{"formula": "As2OSeS", "sg": "P1", "case": "-0.8% biaxial strain in the (010) plane", "xc": "rVV10", "computed band-gap energy [eV]": 0.55}
{"formula": "trigonal K2SiH6", "xc": "DD-RSH-CAM", "computed band-gap energy [eV]": 4.21}
{"formula": "tetragonal Sc3BC3", "sg": "P4/mmm", "xc": "DFT (LDA)", "computed band-gap energy [eV]": 0.00}
{"formula": "famatinite (Cu3SbS4)", "xc": "r²SCAN+D4", "computed band-gap energy [eV]": 0.00, "measured": "band gap = 0.74 eV (famatinite, 298 K)"}
{"formula": "triclinic Sn2S3Se", "sg": "P-1", "case": "biaxially strained by -0.8% in the (100) plane", "xc": "PBE0", "computed band-gap energy [eV]": 2.27}
{"formula": "hexagonal RuSn", "sg": "P6_3/mmc", "xc": "DFT-HSE06", "computed band-gap energy [eV]": 0.00}
{"formula": "LuScO2S", "sg": "P4mm", "case": "on the lattice of LaScO2S", "xc": "DFT-HSE06", "computed band-gap energy [eV]": 3.97}
{"formula": "Ca3NSb", "sg": "Pm-3m", "case": "at 3 GPa", "xc": "AM05", "computed band-gap energy [eV]": 0.21}